DFT results

| Compound | Space group | Case | Method | Remark | Result | measured |
|---|---|---|---|---|---|---|
| Ge1 In2 Mg1 N4 (010) surface | Pmn21, no. 31 | against: InP | HSE06, as a correction to r2SCAN+rVV10 | about 0.3 eV less on a face of like energy | ionisation energy calculated with HSE06 5.92 eV; depth of the HSE06 conduction band minimum below the vacuum level 3.82 eV | - |
| Se4 Sn3 Sr1 | Pm, no. 6 | - | r2SCAN+rVV10 | - | modulus of rigidity 20 GPa; elastic modulus 49 GPa | - |
| Co3 Pt7 | C2/m, no. 12 | - | r2SCAN+rVV10 | - | crystal elongation from the Wulff construction 1.01; equilibrium crystal shape (ECS) flatness 1; mean surface energy of the equilibrium morphology 2.202 J m-2; 5 nm particle formation energy 0.138 eV atom⁻¹; Wulff shape sphericity Ψ 0.92 | - |
| Cu2 Se3 Si1 | Cc, no. 9 | - | r2SCANh | - | calculated minimum direct energy gap 1.38 eV; calculated band-gap energy (incl. SOC) 1.36 eV; calculated density 5.25 g/cm³; energy above the convex hull of competing phases -1 meV/atom | density = 5.15 g/cm³ (β, monoclinic) |